Relaxed structures from a DFT study of Ni(CO)4 adsorbed on Al/Ni-terminated NiAl(110) precovered with 4.3 C2H5 per nm²

They can include metastable forms and reference structures, such as a clean host or a free molecule. Learned potentials proposed many of the starting structures, and made any amorphous part.

A slab (Al32C12H20Ni33O4), relaxed in rev-vdW-DF2 with the first 32 atoms held:
101
Lattice="9.9787 0 0 -3.3262 9.408 0 0 0 27.5" pbc="T T F"
Ni 0 0 6
Al 2.495 0 6
Ni 4.989 0 6
Al 7.484 0 6
Al -0.832 2.352 6
Ni 1.663 2.352 6
Al 4.158 2.352 6
Ni 6.652 2.352 6
Ni -1.663 4.704 6
Al 0.832 4.704 6
Ni 3.326 4.704 6
Al 5.821 4.704 6
Al -2.495 7.056 6
Ni 0 7.056 6
Al 2.495 7.056 6
Ni 4.989 7.056 6
Al 0.832 1.176 8.037
Ni 3.326 1.176 8.037
Al 5.821 1.176 8.037
Ni 8.316 1.176 8.037
Ni 0 3.528 8.037
Al 2.495 3.528 8.037
Ni 4.989 3.528 8.037
Al 7.484 3.528 8.037
Al -0.832 5.88 8.037
Ni 1.663 5.88 8.037
Al 4.158 5.88 8.037
Ni 6.653 5.88 8.037
Ni -1.663 8.232 8.037
Al 0.832 8.232 8.037
Ni 3.326 8.232 8.037
Al 5.821 8.232 8.037
Al -0.803 2.317 10.026
Al 4.203 2.33 10.035
Ni -1.657 4.727 10.045
Al 0.865 4.707 10.009
Ni 3.336 4.651 10.048
Al -0.794 9.384 10.015
Ni 1.669 2.345 10.097
Ni 6.686 2.26 10.089
Al 5.851 4.654 10.057
Al -2.458 7.04 10.087
Ni 0.024 7.046 10.101
Al 2.546 7.036 10.066
Ni 5.048 7.01 10.06
Al 4.217 9.35 10.102
Ni -3.238 9.392 10.148
Ni 1.747 9.405 10.08
Ni 3.341 1.137 11.894
Ni -0.009 3.588 11.886
Ni 8.401 1.152 12.009
Ni 5.026 3.449 12.004
Al 7.555 3.463 12.011
Ni 1.658 5.83 12.004
Al 4.156 5.818 12.022
Al 0.998 8.191 12.046
Al -0.868 5.897 12.108
Al 5.93 8.12 12.067
Al 0.853 1.228 12.246
Al 2.545 3.491 12.152
Ni 6.558 5.671 12.231
Ni 3.449 8.127 12.197
Ni -1.44 8.367 12.158
Al 5.912 1.103 12.258
H 8.499 1.11 13.829
C 1.734 4.438 13.83
H 1.488 5.547 13.809
H 4.881 3.089 13.905
C -1.075 8.786 13.856
C -0.349 1.117 13.972
C 5.282 2.041 14
C 6.361 5.441 14.014
H 0.75 3.995 14.053
Ni -2.26 6.951 14.102
C 3.666 7.897 14.224
H 9.838 0.078 14.264
H 4.395 1.487 14.348
H 4.191 6.959 14.471
H 4.353 8.699 14.532
H 7.205 2.711 14.816
O -0.697 9.333 14.832
H 3.605 4.783 14.934
H 1.701 7.15 14.856
H 1.853 8.908 14.949
O 5.892 4.959 14.984
C 6.352 2.076 15.1
H -0.533 3.009 15.077
C 2.652 4.251 15.052
C -1.024 6.061 15.057
C 2.402 7.967 15.078
C -0.124 1.997 15.204
H 2.895 3.192 15.222
H 6.749 1.075 15.32
H 0.943 2.086 15.45
C 6.802 7.707 15.473
O -0.406 5.557 15.89
H 5.944 2.49 16.037
H 2.164 4.634 15.964
H 9.351 1.559 16.083
H 2.657 7.884 16.153
O 6.355 8.018 16.485

A slab (Al32C8H20Ni32), relaxed in rev-vdW-DF2 with the first 32 atoms held:
92
Lattice="9.9787 0 0 -3.3262 9.408 0 0 0 27.5" pbc="T T F"
Ni 0 0 6
Al 2.495 0 6
Ni 4.989 0 6
Al 7.484 0 6
Al -0.832 2.352 6
Ni 1.663 2.352 6
Al 4.158 2.352 6
Ni 6.652 2.352 6
Ni -1.663 4.704 6
Al 0.832 4.704 6
Ni 3.326 4.704 6
Al 5.821 4.704 6
Al -2.495 7.056 6
Ni 0 7.056 6
Al 2.495 7.056 6
Ni 4.989 7.056 6
Al 0.832 1.176 8.037
Ni 3.326 1.176 8.037
Al 5.821 1.176 8.037
Ni 8.316 1.176 8.037
Ni 0 3.528 8.037
Al 2.495 3.528 8.037
Ni 4.989 3.528 8.037
Al 7.484 3.528 8.037
Al -0.832 5.88 8.037
Ni 1.663 5.88 8.037
Al 4.158 5.88 8.037
Ni 6.653 5.88 8.037
Ni -1.663 8.232 8.037
Al 0.832 8.232 8.037
Ni 3.326 8.232 8.037
Al 5.821 8.232 8.037
Al -0.814 2.325 10.025
Ni -1.635 4.715 9.977
Al 0.881 4.695 10.039
Al 5.85 4.669 10.034
Al -2.468 7.042 10.011
Ni 0.051 7.019 10.025
Ni 4.992 7.047 9.996
Al -0.807 9.373 10.015
Ni 0.05 0.014 10.081
Ni 1.681 2.335 10.11
Al 4.199 2.324 10.083
Ni 6.685 2.292 10.118
Ni 3.347 4.639 10.102
Al 2.53 7.037 10.089
Ni 1.721 9.394 10.122
Al 4.186 9.382 10.118
Ni 3.281 1.063 11.93
Ni 0.005 3.519 11.875
Ni 6.713 5.871 11.942
Ni -1.621 8.175 11.932
Ni 8.42 1.197 12.026
Ni 5.077 3.537 12.01
Ni 1.701 5.837 12.021
Al 4.26 5.859 12.049
Al 5.87 8.15 12.03
Al 7.567 3.574 12.055
Al -0.823 5.863 12.117
Al 0.84 8.178 12.115
Al 2.539 3.48 12.246
Ni 3.358 8.159 12.193
Al 0.888 1.115 12.314
Al 5.891 1.142 12.265
H 4.895 3.209 13.804
H 8.526 0.987 13.907
H 1.698 5.591 13.853
C -0.328 0.957 14.026
C 5.315 2.163 13.974
C 2.023 4.51 13.993
C 3.471 8.024 14.239
H 4.417 1.636 14.345
H 1.089 4.05 14.336
H 6.527 9.324 14.342
H 4 7.097 14.512
H 4.148 8.836 14.541
H 7.217 2.921 14.759
H 4.027 4.911 14.837
H 1.496 7.276 14.874
H 1.624 9.039 14.882
H -0.376 2.921 14.983
C 6.351 2.325 15.093
C 3.045 4.511 15.14
C 2.187 8.112 15.066
C -0.003 1.906 15.185
H 6.736 1.354 15.438
H 1.081 1.974 15.366
H 3.217 3.488 15.507
H 5.921 2.843 15.968
H 2.691 5.118 15.99
H -0.476 1.562 16.121
H 2.422 8.087 16.148
